According to RPBE at r2SCAN's lattice, a F substitutional on N next to a Li substitutional on Ga in wurtzite GaN [P6$_{3}$mc, no. 186] (Cs geometry, charge q = 0) has a mean bond length d_Li–N from the defect Li to its 3 nearest N atoms (72-atom host supercell, 1×1×1 k-mesh) of 1.953 Å and a mean bond length d_F–Ga from the defect F to its 3 nearest Ga atoms (72-atom host supercell, 1×1×1 k-mesh) of 2.153 Å.